compound & symmetry & system & method & result \\
\hline
Ti3Mo2Si3C8 & P3m1 & Ga substituting for Si (site 1 of 3), 11.1% Ga & r2SCAN+SOC & density of states within about 0.4 eV of the Fermi level 0.323 states/eV per atom \\
monoclinic Sn2BiSbSeS4 & #8 & - & PET-OMAD-S+D3(BJ) (machine-learned potential) & transverse speed of sound in a polycrystal 1.842 km/s; elastic Debye temperature 211.7 K \\